DFT results

Task: estimate the DFT-r2SCAN result for ZnCdVN<sub>3</sub> [Cm].
Answer: theoretical E<sub>g</sub> 1.49 eV

Task: estimate the DFT (LDA) result for CuAlSe2 [R3m] (remark: doubtful: it includes the strain energy of another functional's geometry).
Answer: relative energy vs. I-42d ordering 83.56 meV atom⁻¹

Q: What does SevenNet-l3i5 (machine-learned potential) give for PbSn<sub>4</sub>Se<sub>5</sub> [C2/m] (under biaxial strain of -1.2% in the (001) plane)?
A: The atomic volume is 27.9 Å^3/atom.

Q: What does HSE06+D3(BJ) give for AgNCO [Pm] (Pm configuration, 0% heteroatomic pairs) (remark: doubtful)?
A: The theoretical E<sub>g</sub> is 0.75 eV.

Q: What does HSE03 give for Ca6In2O [Fm-3m]?
A: The lowest zone-center optical phonon frequency (negative if imaginary) is 24.36 cm⁻¹.

Task: estimate the RPA@r2SCAN result for CeNi [Pm-3m] (remark: doubtful: it includes the strain energy of another functional's geometry).
Answer: E − E(Cmcm) 109.3 meV atom⁻¹

Task: estimate the DFT-r2SCAN result for Au<sub>7</sub>Al [I4/mmm].
Answer: formation enthalpy -0.11 eV/atom

Q: What does DFT-HSE06 give for Fe3Co3Ni [I4mm] (+2.4% biaxial strain in the (110) plane, other dimensions held)?
A: The theoretical E<sub>g</sub> is 0.00 eV.

Q: What does MS0 give for CaCuPH [P6<sub>3</sub>mc]?
A: The atomic volume is 15.8 Å^3/atom.

Q: What does DFT-HSE06 give for U2Co3Si [P63/mmc]?
A: The density of electronic states g(E) within roughly 0.4 eV on either side of the Fermi level is 0.418 states/eV per atom, the spin polarization near E<sub>F</sub> is 11.72 % and the maximum local spin moment is 0.812 μB.

Task: estimate the SCAN result for Cs<sub>2</sub>ScAlC<sub>4</sub>O<sub>12</sub> [P-1].
Answer: theoretical lowest direct band-gap energy E<sub>dir</sub> 4.624 eV

Task: estimate the DFT-HSE06 result for Zr<sub>6</sub>Zn<sub>7</sub> [R-3m].
Answer: theoretical E<sub>g</sub> 0.00 eV

Task: estimate the SCAN+rVV10 result for HfV<sub>2</sub>SnS<sub>8</sub> [P2/m] (spin-paired calculation) (remark: doubtful: it includes the strain energy of another functional's geometry).
Answer: energy relative to the ferromagnetically initialized configuration 271.8 meV per V atom

Q: What does TASK give for Cu<sub>2</sub>CdSnSe<sub>4</sub> [C2]?
A: The density of electronic states g(E) within roughly 0.4 eV on either side of the Fermi level is 0.436 states/eV per atom.

Task: estimate the DFT-HSE06 result for Li5Ge [R32].
Answer: theoretical E<sub>g</sub> 0.00 eV

Task: estimate the DFT-r2SCAN result for La<sub>3</sub>AsOS<sub>2</sub> [C2/m].
Answer: electron effective mass m* 0.63 m_0

Q: What does PET-MAD-S 1.6 (machine-learned potential) give for HfV2C2 [Immm]?
A: The Hill shear modulus is 108.5 GPa, the VRH-averaged elastic modulus E is 270.3 GPa, the Voigt-Reuss-Hill Poisson ratio ν<sub>VRH</sub> is 0.245, the v<sub>L</sub> (polycrystal) is 6.207 km/s, the speed of sound (shear waves, polycrystal) is 3.606 km/s and the θ<sub>D</sub>^el is 518.8 K.

Q: What does OFR2 give for Ti<sub>2</sub>VSSe<sub>5</sub> [P3m1] (strained +3% in shear between [11-20] and [1-100])?
A: The total magnetic moment per atom is 0.12 μB/atom.

Task: estimate the DFT-HSE06 result for Co<sub>2</sub>Ni<sub>3</sub>Pt<sub>5</sub>Cu<sub>6</sub> [P1] (P1 configuration, 62% heteroatomic pairs).
Answer: total magnetic moment per atom 0.52 μB/atom

Task: estimate the DFT-r2SCAN result for La3NbO7 [Pnma].
Answer: theoretical E<sub>g</sub> 3.46 eV
In the lab, La3NbO7 (phase not stated) shows a band gap of 3.9 eV (powder).

Q: What does PET-OMAD-S+D3(BJ) (machine-learned potential) give for MgBeSnPbP4 [I-4]?
A: The atomic volume is 21.9 Å^3/atom.

Task: estimate the OFR2 result for C4H10N4Se2 [P21/c] (remark: doubtful: it includes the strain energy of another functional's geometry).
Answer: formation enthalpy -0.11 eV/atom

Task: estimate the RPA@PBEsol result for MnCo<sub>2</sub>Ni [P4/mmm] (remark: doubtful: it includes the strain energy of another functional's geometry).
Answer: formation enthalpy 0.10 eV/atom

Q: What does r2SCAN+rVV10 give for C<sub>3</sub>H<sub>3</sub>N<sub>7</sub>S<sub>3</sub> [P-1] (pressure: 3 GPa)?
A: The atomic volume is 11.6 Å^3/atom.